First-principles data

We ran DFT-r2SCAN on Pd$_4$Nb$_5$P$_4$ (I4/m) (r2SCAN lattice parameters and atomic positions) and found that its ballistic conductance per unit area across the (001) plane is 0.336 ×10¹⁵ S/m², its ballistic conductance per unit area across the (100) plane is 0.318 ×10¹⁵ S/m², its ballistic conductance per unit area across the (110) plane is 0.319 ×10¹⁵ S/m², its ballistic conductance per unit area across the (101) plane is 0.333 ×10¹⁵ S/m² and its ballistic conductance per unit area across the (111) plane is 0.329 ×10¹⁵ S/m².
When YPdGa2 (Cmcm) (r2SCAN structure, axes a < c < b) is calculated with DFT-PBEsol, the ballistic conductance per unit area across the (111) plane is 0.495 ×10¹⁵ S/m².
When SnNiLa (Pnma) (r2SCAN-relaxed structure, b < c < a) is calculated with DFT-PBEsol, the ballistic conductance per unit area across the (111) plane is 0.342 ×10¹⁵ S/m².
When ZrGeSb (P4/nmm) (r2SCAN structure) is calculated with DFT-HSE06, the ballistic conductance per unit area across the (001) plane is 0.203 ×10¹⁵ S/m², the ballistic conductance per unit area across the (100) plane is 0.518 ×10¹⁵ S/m², the ballistic conductance per unit area across the (110) plane is 0.441 ×10¹⁵ S/m², the ballistic conductance per unit area across the (101) plane is 0.479 ×10¹⁵ S/m² and the ballistic conductance per unit area across the (111) plane is 0.431 ×10¹⁵ S/m².
When MgLu$_2$Ge$_2$ (P4/mbm) (r2SCAN lattice parameters and atomic positions) is calculated with r²SCAN with spin–orbit coupling, the ballistic conductance per unit area across the (001) plane is 0.285 ×10¹⁵ S/m², the ballistic conductance per unit area across the (100) plane is 0.190 ×10¹⁵ S/m², the ballistic conductance per unit area across the (110) plane is 0.179 ×10¹⁵ S/m², the ballistic conductance per unit area across the (101) plane is 0.271 ×10¹⁵ S/m² and the ballistic conductance per unit area across the (111) plane is 0.260 ×10¹⁵ S/m².
We ran DFT-PBEsol on L12 Ni$_3$Ge (r2SCAN lattice parameters and atomic positions) and found that its ballistic conductance per unit area across the (001) plane is 0.244 ×10¹⁵ S/m², its ballistic conductance per unit area across the (110) plane is 0.273 ×10¹⁵ S/m² and its ballistic conductance per unit area across the (111) plane is 0.276 ×10¹⁵ S/m².
We ran DFT-HSE06 on Ru3Al2B2 (Cmmm) (r2SCAN structure, axes c < a < b) and found that its ballistic conductance per unit area across the (111) plane is 0.529 ×10¹⁵ S/m².
We ran DFT-PBEsol on A15 GaNb$_3$ (r2SCAN lattice parameters and atomic positions) (remark: the lattice has imaginary phonons at 295 K in one or more functionals) and found that its ballistic conductance per unit area across the (001) plane is 0.960 ×10¹⁵ S/m², its ballistic conductance per unit area across the (110) plane is 1.02 ×10¹⁵ S/m² and its ballistic conductance per unit area across the (111) plane is 1.05 ×10¹⁵ S/m².
We ran DFT-HSE06 on Nb$_2$CS MAX phase (P6$_3$/mmc) (r2SCAN lattice parameters and atomic positions) and found that its ballistic conductance per unit area across the (0001) plane is 0.319 ×10¹⁵ S/m², its ballistic conductance per unit area across the (10-10) plane is 0.734 ×10¹⁵ S/m², its ballistic conductance per unit area across the (11-20) plane is 0.723 ×10¹⁵ S/m² and its ballistic conductance per unit area across the (10-11) plane is 0.721 ×10¹⁵ S/m².
When YZn3 (Pnma) (r2SCAN structure, axes b < a < c) is calculated with r²SCAN with spin–orbit coupling, the ballistic conductance per unit area across the (001) plane is 0.318 ×10¹⁵ S/m², the ballistic conductance per unit area across the (100) plane is 0.422 ×10¹⁵ S/m², the ballistic conductance per unit area across the (010) plane is 0.486 ×10¹⁵ S/m², the ballistic conductance per unit area across the (110) plane is 0.471 ×10¹⁵ S/m², the ballistic conductance per unit area across the (101) plane is 0.429 ×10¹⁵ S/m² and the ballistic conductance per unit area across the (011) plane is 0.473 ×10¹⁵ S/m².
We ran DFT-PBEsol on Pd2Be (I4/mmm) (remark: not checked against measurements) and found that its ballistic conductance per unit area across the (001) plane is 0.766 ×10¹⁵ S/m², its ballistic conductance per unit area across the (100) plane is 0.902 ×10¹⁵ S/m², its ballistic conductance per unit area across the (110) plane is 0.908 ×10¹⁵ S/m², its ballistic conductance per unit area across the (101) plane is 0.876 ×10¹⁵ S/m², its ballistic conductance per unit area across the (111) plane is 0.909 ×10¹⁵ S/m² and its direction-averaged specific Sharvin conductance is 0.867 ×10¹⁵ S/m².
We ran DFT-HSE06 on tetragonal hafnium dihydride (r2SCAN lattice parameters and atomic positions) and found that its ballistic conductance per unit area across the (001) plane is 0.407 ×10¹⁵ S/m², its ballistic conductance per unit area across the (100) plane is 0.403 ×10¹⁵ S/m², its ballistic conductance per unit area across the (110) plane is 0.385 ×10¹⁵ S/m², its ballistic conductance per unit area across the (101) plane is 0.405 ×10¹⁵ S/m² and its ballistic conductance per unit area across the (111) plane is 0.399 ×10¹⁵ S/m².
We ran LAK on SnAuCu (I4/mmm) (remark: not checked against measurements) and found that its ballistic conductance per unit area across the (001) plane is 0.504 ×10¹⁵ S/m², its ballistic conductance per unit area across the (100) plane is 0.751 ×10¹⁵ S/m², its ballistic conductance per unit area across the (110) plane is 0.718 ×10¹⁵ S/m², its ballistic conductance per unit area across the (101) plane is 0.750 ×10¹⁵ S/m², its ballistic conductance per unit area across the (111) plane is 0.719 ×10¹⁵ S/m² and its direction-averaged specific Sharvin conductance is 0.678 ×10¹⁵ S/m².
When Sn$_2$Zr (Fddd) (r2SCAN-relaxed structure, a < b < c) is calculated with DFT-PBEsol, the ballistic conductance per unit area across the (001) plane is 0.380 ×10¹⁵ S/m², the ballistic conductance per unit area across the (100) plane is 0.463 ×10¹⁵ S/m², the ballistic conductance per unit area across the (010) plane is 0.404 ×10¹⁵ S/m², the ballistic conductance per unit area across the (110) plane is 0.446 ×10¹⁵ S/m², the ballistic conductance per unit area across the (101) plane is 0.438 ×10¹⁵ S/m² and the ballistic conductance per unit area across the (011) plane is 0.423 ×10¹⁵ S/m².
We ran r²SCAN with spin–orbit coupling on NiPt$_2$Ge (Fmmm) (r2SCAN-relaxed structure, a < b < c) and found that its ballistic conductance per unit area across the (001) plane is 0.125 ×10¹⁵ S/m², its ballistic conductance per unit area across the (100) plane is 0.105 ×10¹⁵ S/m², its ballistic conductance per unit area across the (010) plane is 0.123 ×10¹⁵ S/m², its ballistic conductance per unit area across the (110) plane is 0.126 ×10¹⁵ S/m², its ballistic conductance per unit area across the (101) plane is 0.121 ×10¹⁵ S/m² and its ballistic conductance per unit area across the (011) plane is 0.129 ×10¹⁵ S/m².
When MgAg2In (Fm-3m) (r2SCAN structure) is calculated with r²SCAN with spin–orbit coupling (remark: the lattice has imaginary phonons at 295 K in one or more functionals), the ballistic conductance per unit area across the (001) plane is 0.614 ×10¹⁵ S/m², the ballistic conductance per unit area across the (110) plane is 0.607 ×10¹⁵ S/m² and the ballistic conductance per unit area across the (111) plane is 0.632 ×10¹⁵ S/m².